{"compound": "free-standing (-111) slab of monoclinic (P21/c) ZrO2 with 6 cation layers", "system": "with 2 H2O taken up on each face, doped with 1 Si for Zr per 44 Å² cell, dopants in the outermost cation layer", "method": "LDA on r2SCAN+rVV10 geometries", "remark": "not checked against measurements; includes a lasting rearrangement of the host", "solution energy with α-cristobalite consumed and monoclinic ZrO2 released [eV per Si]": 0.284}
{"compound": "slab model of the orthorhombic Pca21 Hf0.5Zr0.5O2 (111) surface (free-standing, 6 cation layers)", "system": "polar axis c, Hf and Zr in alternate planes, with 1 × (OH⁻ added on the positive face and H⁺ added on the negative face), doped with 1 Si for Hf per 45 Å² cell, dopants in the middle layers", "method": "PBEsol on r2SCAN+rVV10 geometries", "remark": "not checked against measurements", "solution energy with α-cristobalite consumed and monoclinic HfO2 released [eV per Si]": 1.927}
{"compound": "free-standing (101) slab of tetragonal (P42/nmc) HfO2 with 6 cation layers", "system": "indexed on a 3.6 × 3.6 × 5.2 Å cell, with 2 H2O taken up on each face, doped with 1 Si for Hf per 45 Å² cell, dopants in the second cation layer at the face with the lower vacuum level before doping", "method": "LDA on r2SCAN+rVV10 geometries", "remark": "not checked against measurements", "solution energy with α-cristobalite consumed and monoclinic HfO2 released [eV per Si]": 0.419}